Relaxed structures from a DFT study of Nb on Si's site at the Si core of the Frank partial of vacancy type in SiC (P63mc)

They can include metastable forms and reference structures, such as a clean host or a free molecule. Learned potentials proposed many of the starting structures, and made any amorphous part.

The defect in the dipole's cell (C360NbSi359, charge -1), relaxed in r2SCAN:
720
Lattice="15.9459 -19.0004 0.0069 16.0182 19.0004 0.1043 0 0 12.3107" pbc="T T T"
C 15.936 -9.074 0.032
Si 19.473 -8.433 0.046
C 14.195 -6.488 0.046
C 21.253 -8.996 0.051
Si 24.798 -8.036 0.069
C 19.48 -6.547 0.062
C 24.8 -6.166 0.071
Si 15.982 -5.929 0.06
Si 21.234 -5.864 0.066
C 16.03 -4.059 0.087
C 21.249 -4.002 0.077
C 10.708 -3.709 0.061
Si 17.794 -3.435 0.086
Si 12.548 -3.336 0.091
C 17.869 -1.564 0.108
Si 16.13 -0.934 0.126
Si 21.342 -0.902 0.091
C 16.111 0.93 0.141
C 21.247 0.92 0.125
Si 19.524 1.548 0.122
C 8.986 2.864 0.115
C 14.287 3.411 0.141
C 19.481 3.422 0.108
Si 10.731 3.746 0.144
Si 21.243 3.98 0.09
Si 16.028 4.056 0.123
C 10.687 5.605 0.109
Si 7.118 5.747 0.065
C 16.007 5.931 0.105
Si 12.457 6.376 0.109
Si 17.771 6.569 0.096
C 7.128 7.655 0.065
C 12.467 8.254 0.092
C 17.768 8.463 0.084
Si 10.66 8.684 0.085
Si 15.992 9.077 0.086
C 10.663 10.565 0.07
C 12.688 -1.511 0.165
Si 10.978 -0.87 0.22
Si 14.381 1.55 0.175
C 11.038 0.918 0.277
Si 9.219 1.023 0.389
Si 6.354 0.229 1.226
C 7.998 -3.32 1.408
Si 4.458 -2.308 1.428
C 4.494 -0.358 1.357
C 25.31 0.377 1.397
C 16.787 -16.754 1.49
C 18.62 -14.2 1.527
C 13.234 -14.041 1.52
Si 15.032 -13.49 1.526
C 15.043 -11.571 1.549
C 9.73 -11.107 1.529
Si 13.284 -10.826 1.544
C 7.945 -8.391 1.509
Si 11.513 -8.15 1.544
C 6.165 -5.677 1.482
Si 7.97 -5.227 1.467
C 2.63 -2.904 1.46
Si 24.221 -1.12 1.527
Si 0.793 0.322 1.453
C 6.349 2.285 1.482
Si 2.666 2.877 1.481
Si 20.407 -13.518 1.551
C 20.403 -11.588 1.575
Si 18.609 -10.995 1.564
C 18.599 -9.095 1.58
C 13.266 -8.933 1.558
C 23.924 -8.746 1.605
Si 16.83 -8.456 1.576
Si 22.118 -8.302 1.595
C 16.845 -6.567 1.596
C 22.117 -6.435 1.605
C 11.519 -6.267 1.557
Si 18.611 -5.933 1.603
Si 13.339 -5.832 1.587
Si 23.863 -5.704 1.608
C 18.647 -4.062 1.622
C 13.397 -3.983 1.625
C 23.839 -3.882 1.61
Si 15.182 -3.417 1.63
Si 20.398 -3.398 1.619
Si 9.817 -3.012 1.604
Si 25.499 -2.98 1.603
C 29.114 -2.935 1.601
C 20.489 -1.542 1.635
Si 18.727 -0.931 1.647
C 30.902 -0.307 1.584
Si 27.21 0.521 1.563
C 27.369 2.511 1.604
Si 29.191 3.022 1.606
Si 8.037 3.307 1.629
C 22.07 3.364 1.632
Si 23.855 3.776 1.595
Si 18.636 4.054 1.648
C 8.029 5.218 1.616
C 23.928 5.635 1.613
C 18.638 5.932 1.636
Si 25.747 5.989 1.62
Si 9.777 6.098 1.641
Si 15.125 6.536 1.643
Si 20.416 6.501 1.628
C 9.797 7.983 1.626
Si 7.982 8.376 1.606
C 15.122 8.423 1.628
C 20.417 8.387 1.619
Si 23.993 8.715 1.621
Si 13.329 8.942 1.628
Si 18.656 9.073 1.62
C 13.319 10.842 1.613
C 18.642 10.974 1.609
Si 11.51 11.302 1.609
Si 22.203 11.41 1.607
Si 16.859 11.631 1.609
C 11.496 13.217 1.603
C 16.843 13.554 1.597
Si 13.219 14.089 1.6
Si 18.64 14.171 1.587
Si 14.975 16.754 1.584
C 15.273 -1.553 1.667
Si 13.548 -0.915 1.7
C 13.559 0.927 1.727
C 18.665 0.931 1.658
Si 22.127 1.499 1.683
Si 16.94 1.562 1.675
C 11.675 3.322 1.693
C 16.886 3.44 1.662
Si 13.407 3.99 1.678
C 13.369 5.842 1.65
C 9.948 -1.18 1.79
Si 11.823 1.507 1.789
C 8.762 -0.071 2.038
C 7.282 -0.563 2.609
Si 7.181 -2.513 2.903
Si 3.567 0.304 2.931
C 14.045 -16.694 3.038
Si 15.876 -16.1 3.035
Si 8.846 -7.854 3.047
C 8.832 -5.953 3.023
Si 5.313 -4.951 3.014
C 5.347 -3.005 2.976
C 1.723 -0.326 2.977
C 3.589 2.237 3.01
Si 5.405 2.907 3.03
C 15.916 -14.174 3.06
Si 17.714 -13.556 3.07
Si 12.378 -13.309 3.063
C 17.718 -11.637 3.096
C 12.38 -11.392 3.079
Si 15.943 -10.97 3.092
Si 21.265 -10.883 3.122
Si 10.634 -10.576 3.071
C 15.936 -9.074 3.108
C 21.253 -8.995 3.129
C 10.6 -8.682 3.076
Si 14.178 -8.367 3.102
Si 19.475 -8.43 3.123
Si 24.798 -8.036 3.146
C 14.196 -6.488 3.123
C 19.484 -6.541 3.14
C 24.799 -6.165 3.146
Si 15.982 -5.928 3.137
Si 21.241 -5.854 3.145
Si 10.66 -5.573 3.095
Si 26.521 -5.263 3.148
C 10.708 -3.709 3.139
C 26.491 -3.331 3.147
Si 28.161 -2.331 3.14
C 28.059 -0.273 3.133
Si 29.965 0.354 3.127
Nb 24.499 1.11 3.137
C 5.384 4.871 3.082
Si 7.118 5.747 3.143
C 7.128 7.655 3.142
C 10.662 10.565 3.148
C 21.305 10.842 3.147
Si 14.175 11.553 3.15
Si 19.539 11.582 3.145
C 14.149 13.493 3.14
C 19.53 13.504 3.129
Si 15.93 14.186 3.134
C 15.907 16.115 3.122
Si 17.73 16.749 3.103
C 16.03 -4.059 3.164
C 21.262 -3.982 3.157
Si 17.795 -3.434 3.164
Si 12.548 -3.336 3.168
Si 23.004 -3.287 3.15
C 17.869 -1.563 3.186
C 12.688 -1.511 3.243
C 23.194 -1.342 3.152
Si 16.129 -0.933 3.204
Si 21.341 -0.891 3.175
C 16.109 0.931 3.222
C 21.197 0.925 3.203
Si 19.491 1.554 3.202
C 8.986 2.864 3.193
C 24.661 3.126 3.158
Si 26.55 3.296 3.153
C 14.287 3.411 3.219
C 19.476 3.425 3.189
Si 10.731 3.746 3.221
Si 21.24 3.979 3.181
Si 16.028 4.056 3.202
C 26.595 5.227 3.161
C 10.687 5.605 3.187
C 21.272 5.845 3.17
C 16.008 5.931 3.183
Si 23.074 6.314 3.161
Si 12.457 6.376 3.186
Si 17.771 6.569 3.175
C 23.077 8.195 3.159
C 12.467 8.254 3.17
C 17.768 8.462 3.162
Si 10.66 8.684 3.163
Si 21.322 8.948 3.157
Si 15.992 9.077 3.164
C 15.975 10.981 3.151
Si 10.979 -0.87 3.298
Si 14.38 1.55 3.255
C 11.038 0.918 3.355
Si 9.22 1.023 3.467
Si 6.354 0.229 4.303
C 4.494 -0.358 4.434
Si 7.97 -5.227 4.544
C 7.998 -3.32 4.486
C 2.63 -2.904 4.537
Si 4.458 -2.308 4.505
Si 0.793 0.322 4.529
C 16.787 -16.754 4.566
C 18.62 -14.2 4.604
C 13.235 -14.041 4.598
Si 15.033 -13.49 4.603
Si 20.407 -13.518 4.628
C 15.043 -11.571 4.626
C 9.731 -11.106 4.607
Si 18.609 -10.995 4.641
Si 13.285 -10.826 4.621
C 13.266 -8.932 4.634
C 7.945 -8.391 4.586
Si 11.513 -8.15 4.62
C 11.519 -6.266 4.634
C 6.165 -5.677 4.56
C 6.349 2.285 4.559
Si 2.666 2.877 4.558
C 20.403 -11.588 4.652
C 18.599 -9.095 4.656
C 23.924 -8.745 4.682
Si 16.83 -8.455 4.653
Si 22.118 -8.302 4.672
C 16.845 -6.567 4.673
C 22.117 -6.435 4.682
Si 18.611 -5.933 4.681
Si 13.339 -5.832 4.664
Si 23.863 -5.703 4.683
C 18.647 -4.062 4.699
C 13.397 -3.983 4.703
C 23.84 -3.881 4.688
Si 15.182 -3.417 4.708
Si 20.398 -3.398 4.7
Si 9.817 -3.012 4.681
Si 25.498 -2.979 4.693
C 29.114 -2.935 4.678
C 15.274 -1.553 4.744
C 20.489 -1.543 4.713
Si 18.727 -0.931 4.725
C 30.902 -0.307 4.66
Si 27.217 0.517 4.71
C 18.663 0.93 4.745
Si 22.149 1.492 4.726
C 27.373 2.511 4.693
Si 29.192 3.022 4.688
Si 8.037 3.307 4.707
C 16.886 3.44 4.743
C 22.076 3.359 4.726
Si 23.858 3.781 4.726
Si 18.636 4.054 4.732
C 8.029 5.218 4.694
C 23.928 5.638 4.706
C 13.369 5.842 4.728
C 18.638 5.932 4.716
Si 25.748 5.991 4.708
Si 9.777 6.098 4.718
Si 15.125 6.536 4.721
Si 20.416 6.5 4.711
C 9.797 7.983 4.704
Si 7.982 8.376 4.684
C 15.122 8.423 4.706
C 20.417 8.387 4.698
Si 23.993 8.715 4.698
Si 13.329 8.942 4.706
Si 18.656 9.073 4.699
C 13.319 10.842 4.691
C 18.642 10.974 4.687
Si 11.51 11.302 4.687
Si 22.203 11.41 4.684
Si 16.859 11.631 4.687
C 11.496 13.217 4.68
C 16.843 13.554 4.674
Si 13.219 14.089 4.678
Si 18.64 14.171 4.664
Si 14.975 16.754 4.661
Si 24.22 -1.116 4.769
Si 13.548 -0.915 4.778
C 13.56 0.927 4.806
Si 16.94 1.562 4.759
C 11.675 3.322 4.771
Si 13.407 3.99 4.756
C 9.948 -1.18 4.867
C 25.325 0.371 4.862
Si 11.823 1.507 4.867
C 8.762 -0.071 5.116
C 7.282 -0.563 5.687
Si 7.181 -2.513 5.98
Si 3.568 0.304 6.008
C 14.051 -16.693 6.117
Si 15.878 -16.098 6.113
C 15.918 -14.172 6.138
Si 17.715 -13.555 6.147
Si 12.384 -13.298 6.142
Si 10.637 -10.573 6.148
Si 8.847 -7.853 6.124
C 8.832 -5.952 6.101
Si 5.313 -4.95 6.092
C 5.347 -3.005 6.053
C 1.724 -0.326 6.054
C 3.589 2.237 6.087
Si 5.405 2.908 6.108
C 17.719 -11.636 6.173
C 12.387 -11.383 6.158
Si 15.944 -10.969 6.169
Si 21.265 -10.883 6.2
C 15.936 -9.073 6.185
C 21.253 -8.996 6.206
C 10.601 -8.679 6.153
Si 14.178 -8.366 6.179
Si 19.473 -8.433 6.201
Si 24.798 -8.036 6.222
C 14.195 -6.488 6.2
C 19.48 -6.547 6.218
C 24.8 -6.165 6.221
Si 15.982 -5.929 6.214
Si 21.234 -5.863 6.224
Si 10.661 -5.573 6.172
Si 26.523 -5.26 6.228
C 16.03 -4.059 6.242
C 21.249 -4.002 6.236
C 10.708 -3.709 6.216
Si 17.795 -3.435 6.242
Si 12.548 -3.336 6.246
Si 22.985 -3.315 6.239
C 26.498 -3.333 6.229
Si 28.169 -2.33 6.222
C 28.104 -0.275 6.227
Si 29.978 0.352 6.211
C 24.712 3.095 6.244
Si 26.544 3.32 6.237
C 5.384 4.871 6.159
C 26.608 5.248 6.24
Si 7.118 5.747 6.22
Si 23.073 6.324 6.244
C 7.128 7.655 6.22
C 23.076 8.203 6.237
C 12.467 8.254 6.248
C 17.767 8.463 6.24
Si 10.66 8.684 6.241
Si 21.321 8.951 6.236
Si 15.992 9.077 6.242
C 10.663 10.565 6.226
C 21.304 10.844 6.225
C 15.975 10.981 6.228
Si 14.175 11.553 6.228
Si 19.539 11.583 6.223
C 14.149 13.493 6.218
C 19.529 13.505 6.206
Si 15.93 14.187 6.212
C 15.908 16.115 6.199
Si 17.73 16.749 6.18
C 17.869 -1.564 6.264
C 12.688 -1.511 6.32
C 23.134 -1.43 6.256
Si 16.13 -0.934 6.283
Si 21.341 -0.901 6.258
C 16.111 0.93 6.304
C 21.246 0.918 6.275
Si 24.444 1.256 6.337
Si 19.525 1.546 6.278
Si 14.381 1.55 6.334
C 8.986 2.864 6.271
C 14.287 3.41 6.298
C 19.483 3.42 6.269
Si 10.731 3.746 6.299
Si 21.246 3.975 6.268
Si 16.028 4.056 6.281
C 10.687 5.605 6.264
C 21.274 5.845 6.251
C 16.007 5.931 6.262
Si 12.457 6.376 6.264
Si 17.771 6.569 6.254
Si 10.978 -0.87 6.376
C 11.038 0.918 6.433
Si 9.22 1.023 6.544
Si 6.354 0.229 7.381
C 4.494 -0.358 7.511
C 16.789 -16.753 7.645
C 6.165 -5.676 7.638
Si 7.97 -5.227 7.622
C 7.998 -3.32 7.564
C 2.631 -2.903 7.615
Si 4.458 -2.307 7.583
Si 0.797 0.323 7.608
C 6.349 2.285 7.637
Si 2.667 2.878 7.636
C 18.621 -14.2 7.682
C 13.241 -14.034 7.676
Si 15.035 -13.487 7.681
Si 20.408 -13.518 7.706
C 15.046 -11.568 7.704
C 20.403 -11.588 7.73
C 9.734 -11.096 7.685
Si 18.609 -10.995 7.719
Si 13.289 -10.821 7.699
C 18.598 -9.096 7.734
C 13.267 -8.929 7.712
Si 16.83 -8.456 7.73
C 7.946 -8.388 7.664
Si 11.514 -8.148 7.698
C 11.519 -6.266 7.712
Si 13.339 -5.832 7.741
C 30.913 -0.307 7.74
Si 18.64 14.172 7.742
Si 14.979 16.754 7.74
C 23.925 -8.746 7.759
Si 22.119 -8.304 7.75
C 16.843 -6.568 7.751
C 22.118 -6.438 7.76
Si 18.609 -5.935 7.759
Si 23.867 -5.708 7.763
C 18.644 -4.065 7.778
C 13.396 -3.983 7.78
C 23.846 -3.893 7.768
Si 15.182 -3.417 7.786
Si 20.394 -3.401 7.778
Si 9.817 -3.012 7.759
Si 25.491 -2.958 7.766
C 29.119 -2.937 7.757
C 15.273 -1.554 7.822
C 20.482 -1.545 7.794
Si 24.228 -1.069 7.783
Si 18.729 -0.933 7.804
C 25.327 0.456 7.796
Si 27.21 0.528 7.769
C 18.682 0.928 7.819
Si 22.234 1.479 7.805
Si 16.953 1.562 7.835
C 27.383 2.526 7.767
Si 29.194 3.028 7.765
Si 8.036 3.307 7.784
C 11.674 3.321 7.849
C 22.105 3.349 7.795
C 16.889 3.439 7.82
Si 23.888 3.799 7.784
Si 13.406 3.99 7.834
Si 18.64 4.05 7.809
C 8.029 5.218 7.771
C 23.937 5.652 7.778
C 13.369 5.842 7.806
C 18.638 5.93 7.794
Si 25.757 6.003 7.782
Si 9.777 6.098 7.796
Si 15.124 6.536 7.799
Si 20.417 6.5 7.788
C 9.797 7.982 7.781
Si 7.983 8.376 7.761
C 15.122 8.423 7.783
C 20.417 8.388 7.776
Si 23.994 8.72 7.776
Si 13.329 8.942 7.783
Si 18.656 9.074 7.776
C 13.319 10.842 7.769
C 18.642 10.974 7.764
Si 11.511 11.302 7.765
Si 22.203 11.412 7.762
Si 16.859 11.631 7.764
C 11.497 13.216 7.759
C 16.843 13.554 7.752
Si 13.22 14.089 7.756
C 9.948 -1.18 7.945
Si 13.547 -0.915 7.856
C 13.559 0.926 7.885
Si 11.823 1.507 7.946
C 8.762 -0.071 8.194
C 7.282 -0.563 8.764
C 5.347 -3.005 9.131
Si 7.181 -2.513 9.058
C 1.727 -0.326 9.133
Si 3.569 0.304 9.086
C 14.053 -16.691 9.194
Si 15.878 -16.098 9.191
C 15.919 -14.171 9.216
Si 17.715 -13.555 9.225
Si 12.388 -13.293 9.218
C 12.39 -11.378 9.235
Si 15.944 -10.968 9.247
Si 10.639 -10.57 9.226
C 10.601 -8.677 9.232
Si 8.847 -7.852 9.202
C 8.832 -5.951 9.179
Si 5.313 -4.95 9.17
C 3.589 2.237 9.165
Si 5.405 2.908 9.186
C 5.384 4.872 9.237
C 17.72 -11.636 9.252
Si 21.265 -10.884 9.277
C 15.936 -9.073 9.264
C 21.252 -8.997 9.284
Si 14.178 -8.366 9.258
Si 19.473 -8.433 9.279
Si 24.8 -8.039 9.301
C 14.195 -6.488 9.279
C 19.48 -6.547 9.295
C 24.802 -6.17 9.301
Si 15.981 -5.929 9.292
Si 21.236 -5.863 9.3
Si 10.661 -5.573 9.25
Si 26.522 -5.257 9.303
C 16.028 -4.06 9.32
C 21.251 -4.001 9.312
C 10.708 -3.709 9.294
Si 17.793 -3.435 9.32
Si 12.548 -3.337 9.323
Si 22.991 -3.312 9.305
C 26.495 -3.329 9.302
Si 28.168 -2.327 9.296
C 17.866 -1.565 9.341
C 23.15 -1.428 9.307
Si 21.351 -0.901 9.33
C 28.105 -0.272 9.289
Si 29.977 0.353 9.283
Si 24.467 1.272 9.269
C 8.985 2.864 9.348
C 24.724 3.114 9.309
Si 26.55 3.328 9.307
C 19.49 3.418 9.344
Si 21.258 3.966 9.332
C 26.614 5.258 9.317
C 10.687 5.605 9.342
Si 7.118 5.747 9.298
C 21.278 5.841 9.324
C 16.007 5.93 9.339
Si 23.075 6.325 9.315
Si 12.457 6.375 9.342
Si 17.77 6.568 9.33
C 7.128 7.655 9.298
C 23.076 8.204 9.314
C 12.468 8.254 9.325
C 17.767 8.462 9.317
Si 10.66 8.683 9.319
Si 21.322 8.952 9.312
Si 15.992 9.077 9.319
C 10.664 10.563 9.304
C 21.304 10.845 9.302
C 15.975 10.981 9.306
Si 14.175 11.553 9.305
Si 19.539 11.584 9.3
C 14.15 13.493 9.296
C 19.529 13.505 9.284
Si 15.931 14.186 9.29
C 15.91 16.115 9.277
Si 17.732 16.749 9.259
C 12.688 -1.511 9.398
Si 16.129 -0.934 9.36
C 16.115 0.93 9.378
C 21.265 0.917 9.354
Si 14.384 1.55 9.41
Si 19.541 1.542 9.355
C 14.287 3.41 9.375
Si 10.73 3.746 9.377
Si 16.028 4.056 9.357
Si 10.978 -0.87 9.453
C 11.038 0.918 9.51
Si 9.219 1.022 9.622
Si 6.354 0.229 10.459
C 7.998 -3.32 10.641
C 4.494 -0.358 10.59
C 16.789 -16.753 10.723
C 7.946 -8.388 10.742
C 6.165 -5.676 10.716
Si 7.97 -5.227 10.7
C 2.631 -2.903 10.693
Si 4.458 -2.307 10.661
Si 0.797 0.322 10.685
C 6.349 2.285 10.715
Si 2.667 2.878 10.714
C 18.621 -14.2 10.76
C 13.24 -14.035 10.753
Si 15.035 -13.487 10.759
Si 20.408 -13.518 10.784
C 15.046 -11.568 10.782
C 20.403 -11.588 10.808
C 9.733 -11.097 10.762
Si 18.609 -10.995 10.797
Si 13.288 -10.821 10.777
C 18.598 -9.096 10.812
C 13.267 -8.929 10.791
C 23.925 -8.746 10.838
Si 16.83 -8.456 10.809
Si 22.119 -8.304 10.828
Si 11.513 -8.148 10.777
C 16.843 -6.568 10.829
C 22.118 -6.438 10.838
C 11.519 -6.266 10.79
Si 18.609 -5.935 10.836
Si 13.339 -5.832 10.82
Si 23.867 -5.709 10.839
C 23.846 -3.894 10.842
Si 9.817 -3.012 10.837
Si 25.492 -2.961 10.842
C 29.118 -2.936 10.833
Si 24.227 -1.075 10.822
C 30.913 -0.308 10.815
C 25.317 0.454 10.765
Si 27.206 0.527 10.811
C 27.38 2.524 10.841
Si 29.193 3.027 10.84
Si 23.885 3.798 10.84
C 8.029 5.218 10.849
Si 7.983 8.376 10.839
C 13.319 10.842 10.846
C 18.642 10.974 10.842
Si 11.511 11.302 10.841
Si 22.203 11.412 10.84
Si 16.859 11.631 10.842
C 11.497 13.216 10.834
C 16.843 13.554 10.83
Si 13.219 14.089 10.833
Si 18.64 14.172 10.82
Si 14.979 16.754 10.817
C 18.644 -4.064 10.854
C 13.396 -3.983 10.859
Si 15.182 -3.417 10.863
Si 20.394 -3.401 10.852
C 15.273 -1.554 10.9
C 20.481 -1.545 10.866
Si 13.547 -0.915 10.933
Si 18.728 -0.933 10.878
C 18.682 0.928 10.895
Si 22.214 1.486 10.91
Si 16.952 1.562 10.91
Si 8.036 3.307 10.862
C 11.674 3.321 10.926
C 16.889 3.439 10.895
C 22.101 3.352 10.872
Si 13.406 3.99 10.911
Si 18.64 4.051 10.879
C 23.936 5.651 10.851
C 13.369 5.842 10.883
C 18.638 5.93 10.869
Si 25.756 6.002 10.855
Si 9.777 6.098 10.874
Si 15.125 6.536 10.876
Si 20.417 6.501 10.859
C 9.797 7.982 10.859
C 15.122 8.423 10.861
C 20.417 8.388 10.851
Si 23.994 8.719 10.853
Si 13.329 8.942 10.861
Si 18.656 9.074 10.853
C 9.948 -1.18 11.023
C 13.559 0.926 10.96
Si 11.823 1.507 11.022
C 8.762 -0.071 11.272
C 7.282 -0.563 11.842
Si 7.181 -2.513 12.136
Si 5.313 -4.95 12.248
C 5.347 -3.005 12.209
C 1.724 -0.326 12.212
Si 3.568 0.304 12.164
Si 24.453 1.255 12.218
C 3.589 2.237 12.243
C 14.05 -16.693 12.27
Si 15.877 -16.099 12.268
C 15.917 -14.172 12.294
Si 17.715 -13.556 12.303
Si 12.382 -13.3 12.294
C 17.719 -11.636 12.33
C 12.386 -11.385 12.312
Si 15.943 -10.969 12.325
Si 10.637 -10.573 12.304
C 10.601 -8.68 12.311
Si 14.178 -8.367 12.336
Si 8.847 -7.853 12.281
C 8.832 -5.952 12.257
Si 10.66 -5.573 12.328
Si 5.405 2.908 12.264
C 5.384 4.871 12.315
Si 17.731 16.749 12.337
Si 21.265 -10.884 12.355
Si 26.523 -5.262 12.379
Si 22.984 -3.316 12.372
C 26.498 -3.335 12.376
Si 28.167 -2.331 12.37
C 23.134 -1.431 12.357
C 28.097 -0.274 12.352
Si 29.975 0.352 12.355
C 24.704 3.09 12.374
Si 26.54 3.318 12.377
C 26.605 5.245 12.393
C 21.273 5.848 12.397
Si 23.073 6.323 12.388
C 23.076 8.202 12.391
Si 21.321 8.95 12.389
C 21.304 10.844 12.38
C 15.975 10.981 12.384
Si 14.175 11.553 12.383
Si 19.539 11.583 12.378
C 14.149 13.493 12.373
C 19.529 13.505 12.362
Si 15.93 14.186 12.367
C 15.908 16.115 12.355
